Formula, Symmetry, Case, Functional, Result
cesium hexafluorotantalate (CsTaF6), "R-3, #148", -, r2SCAN+rVV10, ΔEf -3.6 eV atom⁻¹
Si5C5H2, "P-3m1, #164", -, r2SCAN+rVV10, V/N 10 Å^3/atom
BiOSe, I4/mmm, -, DD-r2SCANH with spin-orbit coupling, calculated Eg 0.9 eV
AgInSn2Se2S4, I41/amd, (001) surface, r²SCAN, VBM depth below vacuum 6.0 eV